Task: estimate the r²SCAN result for CaCu5Si2 (Immm).
Answer: R(450 nm) 39 %, R(550 nm) 61 %, R(633 nm) 70 % and R(650 nm) 71 %

Q: What does r²SCAN+rVV10 give for BiPt₂Te₃ (P3̄m1, no. 164)?
A: The shear elastic modulus is 31.3 GPa, the Young's modulus is 80.4 GPa, the ν is 0.28, the mass density is 10.7 g cm⁻³, the B is 57.8 GPa and the universal elastic anisotropy index is 0.97.